DFT results

When a shorted capacitor of polar (Pca21) Hf0.5Zr0.5O2 (001) between W(110) electrodes (8 cation planes thick, ordered alloy, bcc W strained to fit the film, abrupt single-domain model, polarization counted from cubic fluorite, with 1/2 O removed and 1/2 F added for each outermost cation at its top interface, polarized toward the top interface) is calculated with r2SCAN+rVV10 (remark: not checked against measurements; includes any change in the interface's reconstruction), the energy change from the stoichiometric interface (relative to O2 and F2 at 0 K, uncorrected) is 0.21 eV per O replaced.

We ran PBEsol on r2SCAN+rVV10 geometries on the short-circuited Mo(110)/Pca2_1-Hf0.5Zr0.5O2(001)/Mo(110) heterostructure (8 cation planes thick, ordered alloy, bcc Mo strained to fit the film, abrupt single-domain model, polarization counted from cubic fluorite, with 1/2 O removed and 1/2 F added for each outermost cation at its top interface, polarized away from the top interface) (remark: not checked against measurements; includes any change in the interface's reconstruction) and found that its energy change from the stoichiometric interface (relative to O2 and F2 at 0 K, uncorrected) is 0.52 eV per O replaced.